| Compound | Case | Theory | Remark | Specific resistance added to the clean boundary's [fΩ m²] | Specific resistance [fΩ m²] | Mean electron reflection probability [%] | Landauer conductance per area [×10¹⁵ S/m²] |
|---|---|---|---|---|---|---|---|
| Ta at the Σ3 (111)[1-10] symmetric tilt grain boundary (coherent twin) in fcc Cu | substituting for Cu, 3.01 solute atoms per nm² | PBEsol + Landauer transport | the same calculation in r2SCAN missed its lab check on pure metals' clean boundaries; the solute hardly binds there; the solute's site lies off the boundary plane; may not be converged | 0.742 | 0.769 | 46.1 | 0.6004 |
| S substituting for Ru at the Σ3 (111)[1-10] symmetric tilt grain boundary in CsCl-type RuAl | 1.62 solute atoms per nm² | PBEsol + Landauer transport | the same calculation in r2SCAN missed its lab check on pure metals' clean boundaries; may not be converged | 0.26 | 1.75 | 70.8 | 0.4039 |